Calculated properties

Formula; Space group; Functional; Mean separation ⟨d⟩ between arsenic and its 12 closest neighbors [Å]; Mean separation ⟨d⟩ between phosphorus and its 12 closest neighbors [Å]
As1 Ca12 N4 P3; Pm; DFT-PBEsol; 3.339; 3.319